First-principles data

[rSCAN] tetragonal InS4SbTl2 (I-42m) (remark: doubtful: it includes the strain energy of another functional's geometry): energy of mixing from Tl3SbS4 and In3SbS4 in the I-43m structure = 0.119 meV/atom